PET-OMat-S (machine-learned potential) gives Ta$_{4}$SiC$_{2}$As in P$\bar{6}$m2, #187 a formation energy of -0.55 eV/atom.

MS0 predicts that Mg$_{3}$Y$_{3}$Zn$_{2}$Al in P$\bar{6}$2m, #189 has a formation energy of -0.31 eV/atom.

r2SCAN+rVV10 predicts that Sc2AlC in P63/mmc has a formation energy of -0.56 eV/atom.

RPA@PBEsol gives Co$_{3}$Si in Fm$\bar{3}$m, #225 (remark: doubtful: it includes the strain energy of another functional's geometry) a formation energy of -0.20 eV/atom.

rVV10 gives MoSn$_{2}$Se$_{6}$ in C2/m, #12 a formation energy of -0.28 eV/atom.

r2SCAN+SOC predicts that Ca$_{2}$ZnNAs in P2$_{1}$/m, #11 (remark: doubtful: it includes the strain energy of another functional's geometry) has a formation energy of -1.05 eV/atom.

PET-OMat-S (machine-learned potential) gives Sn5C2Ge3 in Cm a formation energy of 0.45 eV/atom.

LDA gives Ba$_{2}$AuAs in R$\bar{3}$m, #166 (remark: doubtful: it includes the strain energy of another functional's geometry) a formation energy of -0.82 eV/atom.

HSE06 gives Na$_{2}$LiGaI$_{4}$ in I4/mmm, #139 a formation energy of -1.18 eV/atom.

LDA predicts that W$_{3}$Cr in Pm$\bar{3}$n, #223 has a formation energy of 0.11 eV/atom.

LDA predicts that Y$_{2}$Cu$_{2}$GeSn in P$\bar{6}$m2, #187 has a formation energy of -0.67 eV/atom.

SevenNet-0 (machine-learned potential) predicts that AgCuSn in P$\bar{6}$m2, #187 has a formation energy of 0.10 eV/atom.

LDA predicts that MgYPdRh in F-43m has a formation energy of -0.73 eV/atom.

PBEsol gives CaZnO$_{2}$ in Cmcm, #63 a formation energy of -2.20 eV/atom.

HSE06 predicts that Pb4HgSe2Te3 in R3m has a formation energy of -0.41 eV/atom.

HSE06 predicts that MgLuCuP2 in P3m1 (remark: doubtful: it includes the strain energy of another functional's geometry) has a formation energy of -1.02 eV/atom.

r2SCAN+rVV10 predicts that TaCu$_{5}$ in Cmmm, #65 has a formation energy of 0.17 eV/atom.

r2SCAN+SOC predicts that Zr$_{4}$CuZn in P4/mmm, #123 has a formation energy of -0.17 eV/atom.

HSE06 predicts that GaAlPSb in P2221 has a formation energy of -0.37 eV/atom.

optB88-vdW predicts that TaCo$_{3}$Zn$_{2}$ in P4/mmm, #123 (remark: doubtful: it includes the strain energy of another functional's geometry) has a formation energy of -0.13 eV/atom.

r2SCAN gives Mg$_{5}$Zn in P$\bar{6}$m2, #187 a formation energy of 0.01 eV/atom.

PET-OMat-S+D3(BJ) (machine-learned potential) gives Cd3Hg2SeTe4 in I-4m2 a formation energy of -0.25 eV/atom.

As measured, CsH2N (P4/nmm) has a formation enthalpy of -28.2 kcal/mol (298 K). PBEsol predicts that CsH$_{2}$N in P1, #1 has a formation energy of -0.40 eV/atom.

PET-OMat-S (machine-learned potential) gives TaV2CN2 in Cm a formation energy of -0.89 eV/atom.

LAK gives Pt$_{5}$Au in P4/mmm, #123 a formation energy of 0.02 eV/atom.

RPA@r2SCAN gives Zr$_{2}$Pd$_{4}$HgAu in Cmmm, #65 a formation energy of -0.68 eV/atom.

r2SCAN predicts that ordered Mg$_{0.8}$Zn$_{0.2}$Se in R$\bar{3}$m, #166 has a formation energy of -1.27 eV/atom.

PBEsol predicts that LaNi$_{2}$Al$_{3}$ in P6/mmm, #191 has a formation energy of -0.59 eV/atom.

rVV10 gives ZrReSeTe$_{3}$ in P3m1, #156 a formation energy of -0.36 eV/atom.

Measurements on SrMoO3 (Pm-3m) find a formation enthalpy of -295.6 kcal/mol (298 K). TPSS gives strontium molybdate(IV) (SrMoO$_{3}$) in C2/m, #12 (remark: doubtful: it includes the strain energy of another functional's geometry) a formation energy of -2.43 eV/atom.

PBEsol predicts that cobalt digermanide (CoGe$_{2}$) in P$\bar{6}$2m, #189 has a formation energy of -0.05 eV/atom.

PBEsol predicts that Pd5SnAs in P4/mmm has a formation energy of -0.50 eV/atom.